First-principles data

Crystal, Case, Functional, Remark, Result
"Ti(OiPr)4 adsorbed on hydroxylated rutile SnO2(110), with 4.7 terminal OH and 4.7 bridging OH per nm²", "adsorbed as the whole molecule, 0.58 per square nanometre", rev-vdW-DF2//r2SCAN+rVV10, "not checked against measurements; depends on the slab's thickness; at best metastable, as a reacted form is lower in r2SCAN+rVV10", adsorbate binding energy E_b (more negative = stronger binding) -1.25 eV
SiH2I2 adsorbed on Si-terminated IrSi(011) (axes b < a < c) with 8.3 I per nm² adsorbed beforehand, supercell area of 1.57 nm², r2SCAN+rVV10//rev-vdW-DF2, the same calculation in rev-vdW-DF2 missed its lab check on clean surfaces, adsorption energy ΔE_ads (exothermic negative) -0.61 eV
MoCl5 adsorbed on bare Pd(111), "coverage 0.95 per nm², intact", vdW-DF2, the same calculation in r2SCAN+rVV10 missed its lab check, adsorbate binding energy E_b (more negative = stronger binding) -2.17 eV
"adsorbed Al(CH3)3 on CoAl(110) (mixed Al/Co termination, CH3 precoverage 6.6 nm⁻²)", supercell area of 0.91 nm², RPBE//rev-vdW-DF2, the same calculation in rev-vdW-DF2 missed its lab check on clean surfaces, adsorption energy ΔE_ads (exothermic negative) 0.15 eV
CH3OH* on Ir(111) with C5H5 preadsorbed at 1.9 nm⁻², supercell area of 1.61 nm², RPBE//rev-vdW-DF2, the same calculation in rev-vdW-DF2 missed its lab check on clean surfaces; the layer has a lower arrangement that the search missed, adsorption energy ΔE_ads (exothermic negative) -0.02 eV
"MeOH adsorbed on fluorinated bixbyite Y2O3(111), with 9.3 F per nm²", "adsorbed as the whole molecule, 0.52 per square nanometre", r2SCAN+rVV10, not checked against measurements; one of several forms of this termination, adsorbate binding energy E_b (more negative = stronger binding) -0.96 eV
"RuCp2 adsorbed on hydroxylated monoclinic ZrO2(-111), with 2.3 terminal OH, 2.3 bridging OH and 2.3 H2O per nm²", "adsorbed as the whole molecule, 0.75 per square nanometre", rev-vdW-DF2//r2SCAN+rVV10, not checked against measurements, adsorbate binding energy E_b (more negative = stronger binding) -0.62 eV
Ru(dmpd)2 adsorbed on Ru(10-11), "dmpd: 2,4-dimethylpentadienyl", RPBE//rev-vdW-DF2, the same calculation in rev-vdW-DF2 missed its lab check, adsorption energy ΔE_ads (exothermic negative) 0.68 eV